[RPBE on rescaled r2SCAN geometries] Ru [P63/mmc], defect pair of copper and off-center fluorine, each replacing one ruthenium atom,, separated by 3.19 Å, their lattice sites by 2.65 Å, no host atom adjacent to both, 3 Ru around F, 96-site supercell (remark: the same calculation in r2SCAN missed its lab check on indium's pairs in Cu and Ag; may include binding to the vacancy beside F): binding energy (positive if they attract) = 0.252 eV
[DD-PBE0 on HSE06 geometries] cubic In2O3, Br at the O position (Br_O), charge +2, spin 1/2, about C1 symmetry, nucleus: In with 6 O at 2.11 to 2.27 Å, 2.27 Å from the atom with the most spin: quadrupole coupling eQVzz/h of ¹¹⁵In = 157 MHz, net spin on the atom (in its Voronoi cell) = -0.006 electrons
[HSE06 on r2SCAN+rVV10 geometries] HfO2:Sr (Pca2₁, 6.25% cation-site substitution, 3.12% of O sites vacant for charge balance), (111) epitaxial film, -2% biaxial strain, alloy modeled by one Hf30Sr2O62 SQS, polarization reversal of 32 formula units along the lowest path found without constraints (remark: not checked against measurements; the path passes a structure below both polar states): switching barrier = 30.7 meV per formula unit
[r2SCAN with HSE06 band edges] B-Ta2O5, Be at the Ta position (Be_Ta) (remark: the carriers may be the host's own; a charge may not be stable; the host's gap is unsure; the carriers probably lie mostly on the host's atoms): transition level above valence band (+3/+2) = 0.51 eV
[DFT (r2SCAN)] beta-Ga2O3 [C2/m], complex formed by C at the O position and an O vacancy (C_O–V_O), first O site 4-coordinate by Ga, mean 2.01 Å, second O site 3-coordinate by Ga, mean 1.87 Å, spin-only moments 0 μB (charge +2) and 1 μB (charge +1), charge +1 in a higher-lying local minimum (remark: one charge is never the lowest (negative U); one vibration describes it poorly; such values missed their lab check): Huang Rhys factor (charge +2, from the geometry of charge +1) = 57, effective phonon energy (charge +2, along the +2/+1 configuration coordinate) = 33 meV, effective phonon energy (charge +1, along the +2/+1 configuration coordinate) = 21 meV
[G0W0@ωB97X-D3(BJ)//ωB97X-D3(BJ)] gaseous [ZnBr2]2, name: zinc dibromide dimer (remark: not checked against measurements): binding energy of occupied level 2 (counted from the highest, with levels of like energy grouped) = 10.7 eV, binding energy of occupied level 3 (counted from the highest, with levels of like energy grouped) = 11.4 eV, binding energy of occupied level 4 (counted from the highest, with levels of like energy grouped) = 11.8 eV, binding energy of occupied level 5 (counted from the highest, with levels of like energy grouped) = 11.8 eV, binding energy of occupied level 6 (counted from the highest, with levels of like energy grouped) = 12.1 eV, binding energy of occupied level 7 (counted from the highest, with levels of like energy grouped) = 12.3 eV
[transition-state theory on r2SCAN+rVV10 with PBEsol's prefactor] isolated Cr adatom at the A-type step (square microfacet) of Pd(111) (remark: this method missed its lab check on barriers; the slab's magnetism may be an artefact): rate per path of hopping along the step's foot (25 °C) = 840000 s⁻¹, rate per path of hopping along the step's foot (100 °C) = 1.9e+07 s⁻¹, rate per path of hopping along the step's foot (250 °C) = 6.8e+08 s⁻¹, rate per path of hopping along the step's foot (400 °C) = 5e+09 s⁻¹
[DFT (r2SCAN)] α-Al2O3 [R-3c], complex formed by C at the Al position and C at the Al position (C_Al–C_Al), charge -2, Ci symmetry, local vibrational mode: the 4th highest of 5, shared by the defect's C and C (remark: its lab check passed, but had no case like this): isotope shift of the harmonic wavenumber (¹³C in place of ¹²C at both of the defect's C) = -23.0 cm-1